Computed values

We ran r²SCAN+rVV10 on SnC2O4 (C2/c) and found that its B0 is 21 GPa.
When SnSb2Te3 (No. 164) is calculated with r²SCAN+rVV10, the B0 is 35 GPa.
When MoGa2 (No. 70) is calculated with DFT (r2SCAN), the B0 is 161 GPa.
When MnPd6Bi (No. 123) is calculated with DFT (r2SCAN), the B0 is 152 GPa.
We ran DFT (r2SCAN) on Fe3Co4 (I4/mmm) and found that its B0 is 203 GPa.
We ran DFT (r2SCAN) on Pd2ThO4 (No. 88) and found that its B0 is 190 GPa.
We ran r²SCAN+rVV10 on Ag2HgS2 (No. 12) and found that its B0 is 31 GPa.
We ran DFT (r2SCAN) on Zn2GaAsN4 (No. 31) and found that its B0 is 179 GPa.
We ran r²SCAN+rVV10 on Nb3GaC2 (No. 194) and found that its B0 is 224 GPa.
When TiMo2C2 (No. 15) is calculated with DFT (r2SCAN), the B0 is 243 GPa.
We ran r²SCAN+rVV10 on SO2 (No. 41) and found that its B0 is 12 GPa.
We ran DFT (r2SCAN) on LiLa2RuO6 (No. 14) and found that its B0 is 105 GPa.
We ran r²SCAN+U on Ag2NiMnO4 (No. 13) and found that its B0 is 152 GPa.
When Y5SnTe4 (No. 87) is calculated with DFT (r2SCAN), the B0 is 63 GPa.
When BaSrMgWO6 (No. 216) is calculated with DFT-PBEsol, the B0 is 138 GPa.
When HfPt5Al (No. 123) is calculated with DFT (r2SCAN), the B0 is 216 GPa.
We ran DFT (r2SCAN) on W31Ga (Fm-3m) and found that its B0 is 313 GPa.
When Fe2Ge3O8 (No. 12) is calculated with r²SCAN+U, the B0 is 165 GPa.
We ran DFT (r2SCAN) on MgIn2N2 (R-3m) and found that its B0 is 115 GPa.
We ran DFT (r2SCAN) on Ir2Sn3 (No. 194) and found that its B0 is 147 GPa.
We ran r²SCAN+rVV10 on Ba5SiO4Br6 (No. 15) and found that its B0 is 37 GPa.
We ran DFT (r2SCAN) on CaNi (No. 166) and found that its B0 is 34 GPa.
We ran r²SCAN+rVV10 on La4ZnSe3 (No. 139) and found that its B0 is 67 GPa.
When TaNbSe (No. 129) is calculated with r²SCAN+rVV10, the B0 is 85 GPa.